Si(100)-(2×1), with one H on each dimer atom, then modified (H replaced by Br: 3.4 per nm²), recoil ejection of Br from the surface, kick along the outward normal to the Br atom, which has 1 Br-Si bond to the surface and is outermost, 1.18 nm² cell at 0 K; r2SCAN+rVV10 on r2SCAN geometries (remark: the same calculation in r2SCAN missed its lab check on differences between elements' cohesive energies); unrelaxed binding energy of Br (cost of removal as a neutral atom, all atoms fixed): 3.78 eV